Compound & Space group & Case & Theory & E$_{surf}$ [J/m2] \\
\hline
rhombohedral MgRh$_4$Zr$_3$(11$\bar{2}$0) surface & R$\bar{3}$m & film 6.8 angstroms in thickness & PBEsol & 1.7 \\